Al4SeS5 (Cm) | LDA (remark: doubtful: it includes the strain energy of another functional's geometry) | Al₂Se₃–Al₂S₃ mixing energy (P3m1 endmembers as reference) 1.485 meV/atom